Computed values

crystal, symmetry, case, method, remark, result
Ca3Fe2O6, "R-3c, no. 167", -, PBEsol, -, average DOS within approximately ±0.4 eV of the Fermi level 0.373 states/eV per atom; spin polarization near the Fermi level -82.09 %; highest spin magnetic moment among all atomic sites 3.730 μB
SnCd5Se3TeS2, "Cm, no. 8", applied [010]–[100] shear of +3%, r²SCAN, -, average DOS within approximately ±0.4 eV of the Fermi level 0.061 states/eV per atom; energy difference ΔE with respect to the unstrained lattice 2.065 meV atom⁻¹; shearing stress (τ) 0.907 GPa
Ge3In2Te6, "R-3m, no. 166", -, TASK, -, average DOS within approximately ±0.4 eV of the Fermi level 0.179 states/eV per atom
CoNi2Cu3Al6, "Pm, no. 6", "+4.5% equibiaxial strain in (001), other strain components zero", HSE06, -, average DOS within approximately ±0.4 eV of the Fermi level 0.210 states/eV per atom; spin polarization near the Fermi level -9.40 %; highest spin magnetic moment among all atomic sites 1.464 μB
V2GaS4, "I41/amd, no. 141", "ε = +2% along [110], all other strain components zero", HSE06, "doubtful: the run may have ended in a false, metastable or unconverged electronic or spin state", average DOS within approximately ±0.4 eV of the Fermi level 0.178 states/eV per atom
TiMo3S6Te2, "P3m1, no. 156", under biaxial strain of -1.6% in the (0001) plane, BEEF-vdW, -, average DOS within approximately ±0.4 eV of the Fermi level 0.339 states/eV per atom; energy difference ΔE with respect to the unstrained lattice 7.141 meV atom⁻¹; mean in-plane stress (negative in compression) -3.315 GPa
Sc6CrIr5, "Immm, no. 71", at p = 1.5 GPa, PBEsol, -, average DOS within approximately ±0.4 eV of the Fermi level 0.517 states/eV per atom; spin polarization near the Fermi level -32.03 %; highest spin magnetic moment among all atomic sites 2.881 μB
Hf4CoNi3Si4, "Pm, no. 6", -, mBEEF, -, average DOS within approximately ±0.4 eV of the Fermi level 0.519 states/eV per atom